First-principles data

We ran PBEsol on orthorhombic GePb3C3Sn (Pmm2) (uniaxial strain ∥ [100]: -0.75%) and found that its density of states within about 0.2 eV of the Fermi level is 0.193 states/eV per atom. We ran LDA on FeCoNi2 (Pmm2) (+1% uniaxial strain along [001], other dimensions held) and found that its density of states within about 0.2 eV of the Fermi level is 1.099 states/eV per atom, its mean Fermi velocity is 2.504 10⁵ m/s, its spin polarisation near the Fermi level is -66.39 %, its largest spin moment on one atom is 2.589 μB, its energy relative to the unstrained cell is 1.309 meV/atom and its uniaxial stress, positive in tension is 4.201 GPa. We ran PBEsol on orthorhombic Al3Cu2Co (Fmm2) and found that its density of states within about 0.2 eV of the Fermi level is 0.494 states/eV per atom. When a 2D form of Ge is calculated with LDA (remark: doubtful), the density of states within about 0.2 eV of the Fermi level is 0.101 states/eV per atom. We ran revPBE on Co5Cu3 (Fmm2) and found that its density of states within about 0.2 eV of the Fermi level is 0.912 states/eV per atom, its spin polarisation near the Fermi level is -66.01 % and its largest spin moment on one atom is 1.684 μB. We ran PBE on orthorhombic ordered W0.5Mo0.5N (Imm2) and found that its density of states within about 0.2 eV of the Fermi level is 0.534 states/eV per atom and its mean Fermi velocity is 5.764 10⁵ m/s. We ran TPSS on tetragonal NiCoFe2 (P4/mmm) (+1% isotropic strain within the (100) plane) and found that its density of states within about 0.2 eV of the Fermi level is 1.150 states/eV per atom, its mean Fermi velocity is 2.424 10⁵ m/s, its spin polarisation near the Fermi level is -75.09 % and its largest spin moment on one atom is 2.716 μB. We ran r²SCAN on hexagonal GaGe (P63/mmc) and found that its density of states within about 0.2 eV of the Fermi level is 0.409 states/eV per atom and its mean Fermi velocity is 12.26 10⁵ m/s. We ran WC on gray tin (Sn) (+0.75% isotropic strain within the (001) plane) and found that its density of states within about 0.2 eV of the Fermi level is 0.083 states/eV per atom. We ran r²SCAN on orthorhombic Tl2Sr2NP (Pmmm) (P = 1 GPa) and found that its density of states within about 0.2 eV of the Fermi level is 0.461 states/eV per atom. When rhombohedral GaIn4N3As2 (R3m) is calculated with r2SCAN+D4, the density of states within about 0.2 eV of the Fermi level is 0.149 states/eV per atom. When tetragonal MoZrC2 (P4/mmm) (+0.75% isotropic strain within the (001) plane) is calculated with r²SCAN, the density of states within about 0.2 eV of the Fermi level is 0.417 states/eV per atom, the mean Fermi velocity is 6.454 10⁵ m/s and the mean in-plane stress, positive in tension is 4.745 GPa.